First-principles data

O interstitial near the amorphous Al2O3/monolayer MoS2 interface, 0.2 Å into the monolayer MoS2 from interface 1, bonded to 1 S at charge 0, bonded to 1 Al + 1 S at charge -2; HSE06+D3(BJ) (remark: one site in one model; one charge is only metastable; includes a wider rearrangement of the stack; the defect moves or rebonds away from this site; not converged with the cell's size; this method missed its lab check); trap level Et(0/-1) measured from EV of the MoS2 monolayer: 2.30 eV; ε(0/-1) below the CBM of monolayer MoS2: -0.18 eV; E(0/-1) − EV, with EV of amorphous Al2O3: 2.84 eV; EC − Et (0/-1, a-Al2O3): 2.60 eV; trap level Et(0/-2) measured from EV of the MoS2 monolayer: 2.27 eV; ε(0/-2) below the CBM of monolayer MoS2: -0.15 eV